{"compound": "wurtzite AlN", "space_group": "P63mc, no. 186", "system": "Zn_Al–Li_Al pair, charge -1, spin 1, about Cs symmetry, nucleus: Al with 4 N at 1.86 to 1.91 Å, 4.63 Å from the atom with the most spin, mean of 4 alike", "method": "HSE06 hybrid DFT", "remark": "the isotropic part lacks core polarization", "²⁷Al isotropic hyperfine coupling constant [MHz]": -14.0, "²⁷Al anisotropic hyperfine constant b (A∥ = a + 2b) [MHz]": 0.54}